Simulation summary

orthorhombic BiLiRb2 in #63; HSE; computed band gap 0.80 eV
rhombohedral tetraarsenic triselenide in #166, at 3 gigapascals; MACE-MPA-0+D3(BJ) (machine-learned potential); average volume per atom 21.1 Å^3/atom
rhombohedral ordered ZnSe0.8Te0.2 in #160; Stillinger-Weber (force field); compression modulus 74 GPa
tetragonal Al2Co3W in #123, ε_biax = -0.75% in the (001) plane; EAM (force field) (remark: doubtful: it relaxed to a cell whose proportions differ from the given one's by over 8%); energy difference ΔE with respect to the unstrained lattice 0.215 meV per atom; mean in-plane stress σ∥ (positive = tensile) -0.344 GPa
SrHg3Ga in I4mm, +1.5% uniaxial strain along [100], other dimensions held; HSE; computed band gap 0.00 eV
hexagonal C6N6O3 in #176, at 1 gigapascals; HSE06+D3(BJ); average volume per atom 12.4 Å^3/atom
tetragonal CdMgGe2As4 in #82; r²SCAN (remark: without LO-TO splitting); highest-frequency Γ mode without LO–TO splitting 293 cm^-1
monoclinic Sc2NiS4 in #12; r2SCAN+rVV10 (remark: not the ground state; doubtful); electron band mass 5.49 m₀
cubic LaKCsFrI6 in #216; SG4; average volume per atom 53.5 Å^3/atom
orthorhombic silicon monosulfide in #36, biaxially strained by +3% in the (010) plane, cell otherwise fixed; r2SCAN+D3(BJ); energy difference ΔE with respect to the unstrained lattice 16.63 meV per atom; mean in-plane stress σ∥ (positive = tensile) 3.873 GPa
TaCu2Al in P4/mmm; GGA-PBEsol; density of states within about 0.2 eV of the Fermi energy 0.484 states/eV per atom; average Fermi velocity 5.957 10⁵ m/s; isotropic shear modulus μ (Hill approximation) 70.69 GPa; Hill-averaged Young's modulus 185.9 GPa; single-crystal elastic constant C11 224.5 GPa; single-crystal elastic constant C12 145.3 GPa
tetragonal InMg2AgO4 in #121; GGA-PBEsol; lowest zone-center optical phonon frequency (negative if imaginary) 63.44 cm^-1